Simulation summary

## La2NiMnO6 (space group C2/m)
r2SCAN+U results
remark: has imaginary modes; without LO-TO splitting
top optical phonon: 666 cm⁻¹

## monoclinic Pd₂AuF₆ (space group C2/m)
r2SCAN+rVV10 results
remark: without LO-TO splitting
top optical phonon: 539 cm⁻¹

## monoclinic PbZnP₂O₇ (space group P2₁/c)
r2SCAN results
remark: without LO-TO splitting
top optical phonon: 1152 cm⁻¹

## monoclinic Zn₂Si₂SbAs₃ (space group C2)
r2SCAN results
remark: without LO-TO splitting
top optical phonon: 383 cm⁻¹